monoclinic RbAc(SeO3)2 [Cc, #9] | r²SCAN | enthalpy of formation -1.93 eV atom⁻¹
Y3Ga8 [C2/m] | r²SCAN | enthalpy of formation -0.64 eV atom⁻¹
hexagonal TiV3S8 [P6_3mc, #186] | r²SCAN | enthalpy of formation -1.08 eV atom⁻¹
monoclinic TlMn2InBr8 [C2/m, #12] | r²SCAN+U+rVV10 | enthalpy of formation -1.04 eV atom⁻¹
triclinic Rb2MoS3 [P-1, #2] | r²SCAN+rVV10 | enthalpy of formation -1.14 eV atom⁻¹
Y3RuIr2 [P-3m1] | r²SCAN | enthalpy of formation -0.71 eV atom⁻¹
monoclinic Cu5(SeO3)4Cl2 [P2_1/c, #14] | r²SCAN+U | enthalpy of formation -0.87 eV atom⁻¹
tetragonal ordered YTa0.5Nb0.5Ge [P-4m2, #115] | r²SCAN | enthalpy of formation -0.73 eV atom⁻¹
triclinic C22H16CoN14S2 [P-1, #2] | r²SCAN+rVV10 | enthalpy of formation 0.08 eV atom⁻¹
monoclinic YAgTeSe [P2_1, #4] | r²SCAN+rVV10 | enthalpy of formation -1.25 eV atom⁻¹
Tl3Cr2HfSe6 [C2/m] | r²SCAN | enthalpy of formation -0.87 eV atom⁻¹
orthorhombic V12AuAl3 [Pmmm, #47] | r²SCAN | enthalpy of formation -0.17 eV atom⁻¹
tetragonal CrRhPd2 [P4/mmm, #123] | r²SCAN | enthalpy of formation -0.09 eV atom⁻¹
HgIn4SnS8 [R3m] | r²SCAN | enthalpy of formation -0.59 eV atom⁻¹
MoCu5 [P4/mmm] | r²SCAN | enthalpy of formation 0.09 eV atom⁻¹
trigonal ZrVI6 [P-31m, #162] | r²SCAN+U+rVV10 | enthalpy of formation -0.95 eV atom⁻¹
monoclinic CaCoPoO5 [C2/c, #15] | r²SCAN+U | enthalpy of formation -1.61 eV atom⁻¹
tetragonal Nb5MoSn2 [P-4m2, #115] | r²SCAN | enthalpy of formation -0.21 eV atom⁻¹
rhombohedral BaEu2(PO4)2 [R-3m, #166] | r²SCAN | enthalpy of formation -3.10 eV atom⁻¹
trigonal LiBaYCl6 [P-31c, #163] | r²SCAN+rVV10 | enthalpy of formation -2.65 eV atom⁻¹
MgZrRhAl [F-43m] | r²SCAN | enthalpy of formation -0.64 eV atom⁻¹
BiMgGa2O6 [C2/c] | r²SCAN | enthalpy of formation -1.89 eV atom⁻¹
cubic Li6PdH8 [Fm-3m, #225] | r²SCAN | enthalpy of formation -0.35 eV atom⁻¹
rhombohedral Ce4Fe3B6 [R-3m, #166] | r²SCAN | enthalpy of formation -0.37 eV atom⁻¹